Calculated properties

hybrid DFT (HSE06) predicts that Ni1 Rh2 S4 (Fd-3m) has a theoretical E_gap of 0.0 eV.
PET-OMat-S (machine-learned potential) predicts that Hf6NiGa2 (P-62m) (-1% uniaxial strain along [0001]) has an average volume per atom of 19 A^3/atom.
MACE-MPA-0 (machine-learned potential) gives VIr (P4/mmm) (on the lattice of VCu) a c11 of 796.8 GPa, a c12 of 289.2 GPa, a c13 of 264.8 GPa, a c33 of 409.1 GPa and a c44 of 125.3 GPa.
sX-LDA gives O (P4₂/mnm) (at 8 GPa) an optical extinction coefficient at a wavelength of 589 nm of 0.000 and an optical extinction coefficient at a wavelength of 193 nm of 0.000.
TPSSh predicts that Y3CuO6 (P-1) has a theoretical E_gap of 1.7 eV.
DFT (PBEsol) gives Al4 As1 Ga1 P4 (R3m) (+2.4% shear strain between [0001] and [11-20]) a theoretical E_gap of 1.2 eV.
DFT (r2SCAN) predicts that In2Al2BP5 (Cm) (-1.2% biaxial strain in the (010) plane) has a total energy per atom referenced to zero strain of 3.687 meV/atom and an average in-plane stress (tensile positive) of -2.380 GPa.
TPSS predicts that Nb3 S8 Ti1 (P-3m1) (-3% biaxial strain in the (0001) plane) has a theoretical E_gap of 0.0 eV.
SevenNet-0 (machine-learned potential) gives RbBe4As2P (C2/m) a c44 of 18.99 GPa, a ν_VRH of 0.303, a longitudinal wave velocity of the polycrystalline aggregate of 4.419 km/s, a transverse sound velocity vt of the polycrystalline aggregate of 2.349 km/s and a Debye characteristic temperature from elastic data of 301.1 K.
WC gives γ''-NbNi3 (I4/mmm) (+1.5% biaxial strain in the (001) plane, other dimensions held) a density of states within about 0.2 eV of the Fermi energy of 0.442 states/eV per atom and an average Fermi velocity of 3.871 10⁵ m/s.
HSEsol predicts that B4 Cr1 Mn1 (P6/mmm) has a density of states within about 0.4 eV of the Fermi energy of 0.181 states/eV per atom, a spin polarization around the Fermi energy of 37.24 % and a largest atomic spin magnetic moment of 3.296 μ_B.
HSE06+D3 gives Pt1 S6 Sn1 Ti1 (R3) (+1% biaxial strain in the (0001) plane) an average volume per atom of 21 A^3/atom.